Compound	Symmetry	Case	Theory	Remark	p contribution to the site's PAW-sphere spin magnetisation [electrons]
ferroelectric orthorhombic hafnium oxide	-	hydrogen–nitrogen defect pair (Hᵢ–N_O), charge +1, spin 1/2, on the O site with 3 Hf at a mean 2.10 Å, about C1 symmetry, nucleus: O with 3 Hf at 2.05 to 2.14 Å, 2.88 Å from the atom with the most spin	HSE06	this charge is never the stable one; the electron may be partly the host's own	0.020
monoclinic zirconia	No. 14	carbon–aluminum defect pair (C_O–Al_Zr), charge 0, spin 1/2, on the O site with 3 Zr at a mean 2.09 Å, about C1 symmetry, nucleus: O with 1 C at 1.45 Å and 3 Zr at 2.15 to 2.29 Å, 1.45 Å from the atom with the most spin	HSE06	this charge is never the stable one	0.051